orthorhombic Ga8In3Zn3 (space group Immm, No. 71); r2SCAN; interband part of Im ε(ω) at a photon energy of 0.5 eV 208; interband part of Im ε(ω) at a photon energy of 0.75 eV 132; interband part of Im ε(ω) at a photon energy of 1 eV 105; interband part of Im ε(ω) at a photon energy of 1.25 eV 86; interband part of Im ε(ω) at a photon energy of 1.5 eV 59; interband part of Im ε(ω) at a photon energy of 2 eV 28
monoclinic C20H22N2O10S2Zn (space group C2/m, No. 12); r2SCAN+rVV10; energy spacing of the two uppermost valence bands 0.45 eV
orthorhombic CaSe4Sn3 (space group Cmmm, No. 65); r2SCAN+rVV10; mean net atomic charge of Ca from Bader analysis 1.48 e; mean net atomic charge of Sn from Bader analysis 0.93 e; mean net atomic charge of Se from Bader analysis -1.07 e
triclinic AuBi2O8Pu (space group P-1, No. 2); r2SCAN; saturation magnetization 0.066 T